## head-to-tail 90° (011) wall in oIII-phase (Pca21) Hf0.5Zr0.5O2, a twin that exchanges b and c, by the operation (a,c,-b), cations ordered in planes that alternate along a
r2SCAN+rVV10 results
d_mean(Hf) inside a domain: 2.144 angstrom
d_mean(Zr) inside a domain: 2.159 angstrom
Hf mean bond length (domain wall): 2.168 angstrom
Zr mean bond length (domain wall): 2.162 angstrom
mean Zr bond length at the transition state for domain-wall motion: 2.183 angstrom
mean Hf bond length at the transition state for domain-wall motion: 2.178 angstrom